Calculated properties

r2SCAN gives Na2Nd2PtO6 (110) (No. 5) (remark: may be polar) a surface energy of 1.35 J/m².

r2SCAN gives Nb3SnC (130) (No. 63) a surface energy of 1.61 J/m².

r2SCAN+rVV10 predicts that Sr3SiCl2 (001) (No. 71) has a surface energy of 0.32 J/m².

r2SCAN+rVV10 predicts that Li2Sn2S3 (010) (No. 15) has a surface energy of 0.39 J/m².

r2SCAN predicts that V6IrSi (100) (No. 210) has a surface energy of 2.89 J/m².

r2SCAN gives Fe4Al3Si (101) (No. 139) a surface energy of 1.60 J/m².

r2SCAN gives Ti2CuSi2 (301) (No. 127) a surface energy of 1.92 J/m².

r2SCAN predicts that Cu2ZnGeTeS3 (20-1) (No. 8) (remark: may be polar) has a surface energy of 0.46 J/m².

r2SCAN predicts that the (0001) surface of Dy2Fe14Al3 (R-3m) has a surface energy of 1.94 J/m².

r2SCAN predicts that YFe4Si2 (130) (No. 58) has a surface energy of 1.90 J/m².

r2SCAN+rVV10 predicts that GaAl2Sb3 (010) (No. 9) has a surface energy of 0.71 J/m².

r2SCAN+rVV10 predicts that the (11-24) surface of LiAgSiF6 (P-31c) has a surface energy of 0.48 J/m².

r2SCAN+rVV10 gives Ag2Al2Te3S (11-1) (No. 5) a surface energy of 0.46 J/m².

r2SCAN gives LaMg8Al4 (110) (No. 139) a surface energy of 0.83 J/m².

r2SCAN+rVV10 predicts that Cu2GaBSe4 (121) (No. 82) (remark: may be polar) has a surface energy of 0.72 J/m².

r2SCAN gives AgZn2InS4 (101) (No. 121) a surface energy of 0.52 J/m².

r2SCAN predicts that the (110) surface of Mn2CoAl (F-43m) has a surface energy of 2.11 J/m².

r2SCAN predicts that Th5Si4 (221) (No. 92) has a surface energy of 1.31 J/m².

r2SCAN predicts that Ag16Ga8B8Se31S (10-1) (No. 1) has a surface energy of 0.29 J/m².

r2SCAN predicts that the (114) surface of PbMg3Zn12Te16 (I-4m2) has a surface energy of 0.27 J/m².

r2SCAN gives LaInO (001) (No. 129) a surface energy of 0.91 J/m².

r2SCAN+rVV10 gives the (101) surface of Cd2Si2AsP3 (C2) a surface energy of 0.92 J/m².

r2SCAN predicts that the (211) surface of antiperovskite Ca3PbO (Pm-3m) has a surface energy of 0.94 J/m².

r2SCAN gives Mg6TiO8 (311) (No. 225) (remark: may be polar) a surface energy of 2.04 J/m².